GGA-PBEsol gives Sc8In2AlGa (Imm2) an average volume per atom of 21 Å^3/atom.
rVV10 predicts that ZrMo₂Se₄Te₂ (Cm) (-1.5% biaxial strain in the (010) plane) has an average volume per atom of 24 Å^3/atom.